First-principles data

Ga2In3AlTe4S4 (Pm) by PBE => mean distance from In to its nearest neighbour 2.787 Å, mean distance from Al to its nearest neighbour 2.409 Å